Computed values

- NaSnIBr2 [P4/mmm]: DFT-PBE ΔEf -0.9 eV/atom